DFT results

At the PBEsol level, CrNiSb2 in P6_3/mmc (remark: not the ground state) shows a transverse speed of sound in a polycrystal of 2.326 km/s and an elastic Debye temperature of 293.8 K.